First-principles data

| compound | case | functional | remark | result |
|---|---|---|---|---|
| bare cubic TaN(100), distorted | surface Ta atom (bonded to 5 N, and to Cl of the adsorbate; 0.7 Å below the adsorbate-free surface's top heavy atom) beside intact adsorbed SiMe3Cl, coverage 0.65 per nm² | r2SCAN+rVV10 | the thin slab distorts; the surface is metastable, as it has a lower form; at best metastable, as a reacted form is lower | shortest Ta–N bond length 2.18 Å; Ta-N bond length (max) 2.28 Å; interatomic distance of the Ta-Cl bond (substrate to adsorbate) 2.73 Å |
| clean RuAl(110) slab | Ta atom (bonded to 5 N, and to 2 Al of the surface) of intact adsorbed Ta(NMe2)5, adsorbed at an areal density of 1.00/nm² | r2SCAN+rVV10 | at best metastable, as a reacted form is lower | shortest Ta–N bond length 2.05 Å; Ta-N bond length (max) 2.24 Å; adsorbate–surface Ta–Al bond length 3.17 Å; height above the topmost non-hydrogen atom of the adsorbate-free surface 2.7 Å |
| clean TiN(100) slab | Ta atom (bonded to 5 N, and to N of the surface) of intact adsorbed Ta(NMe2)5, adsorbed at an areal density of 0.86/nm² | r2SCAN+rVV10 | - | shortest Ta–N bond length 2.05 Å; Ta-N bond length (max) 2.37 Å; adsorbate–surface Ta–N bond length 2.22 Å; height above the topmost non-hydrogen atom of the adsorbate-free surface 2.4 Å |
| hydroxylated m-HfO2(-111) slab with 2.3 singly coordinated and 2.3 bridge-bonded OH groups per nm² of surface | Ta atom (bonded to 5 N, and to O of the surface) of intact adsorbed Ta(NMe2)5, adsorbed at an areal density of 0.76/nm² | r2SCAN+rVV10 | at best metastable, as a reacted form is lower | shortest Ta–N bond length 2.00 Å; Ta-N bond length (max) 2.15 Å; adsorbate–surface Ta–O bond length 2.29 Å; height above the topmost non-hydrogen atom of the adsorbate-free surface 2.4 Å |